DFT results

As at the S position (site 2 of 2) in ZnIn2S2Se2 (P1, no. 1) (1 in 10) was studied in DFT-r2SCAN, where its a-axis lattice constant equals 5.610 Å, its cell parameter along the b axis equals 5.665 Å, its unit cell dimension c equals 6.957 Å, its average nearest-neighbor distance at the 3-coordinate dopant site equals 2.551 Å and its atomic volume change ΔΩ/Ω_0 equals 0.848 %.
Cu at the Al position in 211 MAX phase vanadium aluminium carbide (25% Cu) was studied in DFT-r2SCAN, where its a-axis lattice constant equals 2.882 Å, its unit cell dimension c equals 13.00 Å, its average nearest-neighbor distance at the 12-coordinate dopant site equals 2.762 Å and its atomic volume change ΔΩ/Ω_0 equals -1.163 %.
La at the Ba position (site 2 of 2) in Ba3ScNb2O9 (P-3m1, no. 164) (1 in 6) was studied in DFT-PBEsol, where its a-axis lattice constant equals 5.774 Å, its unit cell dimension c equals 7.040 Å, its average nearest-neighbor distance at the 12-coordinate dopant site equals 2.850 Å and its atomic volume change ΔΩ/Ω_0 equals -0.717 %.
Mg at the Bi position in LaCu2BiO2Te2 (P4mm, no. 99) (1 in 4) was studied in DFT-r2SCAN, where its a-axis lattice constant equals 4.089 Å, its unit cell dimension c equals 9.600 Å, its average nearest-neighbor distance at the 4-coordinate dopant site equals 2.099 Å and its atomic volume change ΔΩ/Ω_0 equals 0.056 %.